Sr2LiNS (P4/mmm) was studied in SevenNet-l3i5 (machine-learned potential), where its elastic tensor component C44 equals 21.86 GPa, its isotropic Poisson ratio (VRH) equals 0.257, its longitudinal wave velocity of the polycrystalline aggregate equals 5.043 km s⁻¹, its transverse sound velocity v_t of the polycrystalline aggregate equals 2.883 km s⁻¹ and its elastic Debye temperature θ_D equals 343.8 K.

Li2TeIBr5 (Cm) (under uniaxial strain of -2% in the [100] direction) was studied in HSE06+D3, where its lowest Γ-point phonon frequency excluding acoustic modes (imaginary reported as negative) equals 54.18 cm-1.

Within r2SCAN+rVV10, Ru2LaP2 (I4/mmm) (remark: doubtful: it includes the strain energy of another functional's geometry) is found to have a formation energy from the elements of -1.2 eV/atom.

Within DFT-PBEsol, Bi2Sc3 (R-3m) (remark: without LO-TO splitting) is found to have a highest optical phonon frequency at Γ of 256 cm-1.

KRbSe (P42/mmc) was studied in DFT-r2SCAN, where its lowest Γ-point phonon frequency excluding acoustic modes (imaginary reported as negative) equals 61.16 cm-1, its directionally averaged lattice thermal conductivity κ_L at 300 K equals 1.410 W/mK, its κ_lat ⊥ c at 300 K equals 1.449 W/mK, its κ_ph ∥ c at 300 K equals 1.330 W/mK and its lattice thermal conductivity (κ_xx + κ_yy + κ_zz)/3 at 300 K with one isotope per element equals 1.416 W/mK.

Within DFT-PBEsol, ZnAu2Sc2In3 (P-4m2) is found to have an atomic volume of 19 Å³/atom.

Within HSE12, MnMoAl (P4/nmm) is found to have an atomic volume of 13 Å³/atom.

GaCs2AgF6 (P-3m1) was studied in DFT-PBEsol, where its lowest Γ-point phonon frequency excluding acoustic modes (imaginary reported as negative) equals 43.74 cm-1, its one-third of the trace of the high-frequency dielectric tensor equals 2.307, its isotropically averaged refractive index n(λ → ∞) equals 1.519 and its refractive index difference n_e − n_o equals 0.034.

Ti3WNi2 (P4/mmm) (on the lattice of Ti3WIr2) was studied in DFT-r2SCAN, where its average nearest-neighbor distance equals 2.673 Å and its mean distance between the nickel site and the 14 closest atoms equals 2.863 Å.

Within DFT-PBEsol, Ga6La (P4/mmm) is found to have a density of states within about 0.2 eV of the Fermi energy of 0.200 states/eV per atom.

Within DFT-PBEsol, AlB3PAs3 (Pm) is found to have an atomic volume of 15 Å³/atom.

wurtzite ZnO (under uniaxial strain of -0.5% in the [1-100] direction) was studied in optB88-vdW, where its energy relative to the unstrained structure equals 0.096 meV per atom and its uniaxial stress σ (positive in tension) equals -0.529 GPa.